First-principles data

Compound & System & Method & Remark & Result \\
\hline
a Si dangling bond (backed by three C) near the interface of SiO2 on the polar faces of 4H-SiC (model 3) & 0.6 Å into the 4H-SiC from interface 1, the Si face, (0001), of 4H-SiC against SiO2, total charge +1, reaction: Si-H + H in a bond of the channel → bare Si + H2 & HISS & one path at one site in one model; the same calculation in HSE06 missed its lab check & barrier for the forward reaction 1.28 eV; back-reaction barrier, Eb,rev 1.12 eV; reaction energy 0.16 eV \\
SiO2 on Si(001) & Si dangling bond (backed by three Si, a model of the Pb1 centre) near the interface, 0.6 Å into the Si from interface 2, total charge 0, reaction: Si-H + H2O → Si-OH + H2 & r2SCAN+rVV10 & one path at one site in one model; not checked against measurements & barrier for the forward reaction 1.50 eV \\
Si-centred dangling bond with mixed Si₂O back-bonding near SiO2 on Si-strained Si0.75Ge0.25(001) & 0.7 Å into the Si0.75Ge0.25 from interface 2, total charge 0, reaction: Si-H + HF → Si-F + H2 & RPBE & one path at one site in one model; an end point may not be fully relaxed; not checked against measurements & barrier for the forward reaction 1.20 eV \\